DFT results

Calculations on thermal ALD of TaSi2 on Si-terminated TaSi2(10-12) from TaCl5, then SiCl4, then H2 (doses: 10 Pa for 2 s then 100 Pa for 10 s then 100 Pa for 10 s, with 5 s purges) with a mean-field microkinetic model on optB88-vdW//rev-vdW-DF2 (worse than guessing on published processes) (remark: this model missed its lab check; some by-products' volatility is assumed; no growth of TaSi2; that may be false, as this functional puts deposition too far uphill) yield a net GPC (Si, 300 °C) of -0.064 atoms/nm² and a net GPC (Ta, 300 °C) of -0.032 atoms/nm².
With a mean-field microkinetic model on optB88-vdW//rev-vdW-DF2 (worse than guessing on published processes), we obtain for WCl₆/SiH₄/H₂ thermal ALD of WSi₂ (dosed in that order) on Si-terminated t-WSi₂(112) (t = tetragonal) (doses: 10 Pa for 2 s then 100 Pa for 10 s then 100 Pa for 10 s, with 5 s purges) (remark: this model missed its lab check; some by-products' volatility is assumed; saturation is unsure, as dense layers rebuild the surface; self-limited growth; the amount may depend on the film's assumed reach) a net GPC (Si, 400 °C) of 4.4 atoms/nm² and a net GPC (W, 400 °C) of 2.2 atoms/nm².
Calculations on TiSi₂ deposition by thermal ALD on (111)-oriented, silicon-terminated C54 TiSi₂ exposed to TiBr₄ and then SiH₃CH₃ in each cycle (doses: 10 Pa for 2 s then 100 Pa for 10 s, with 5 s purges) with a mean-field microkinetic model on optB88-vdW//rev-vdW-DF2 (worse than guessing on published processes) (remark: this model missed its lab check; saturation is unsure, as dense layers rebuild the surface; no growth of TiSi2, with solid C favoured; that may be false, as this functional puts deposition too far uphill) yield a net GPC (Si, 400 °C) of 0.00 atoms/nm² and a net GPC (Ti, 400 °C) of 0.00 atoms/nm².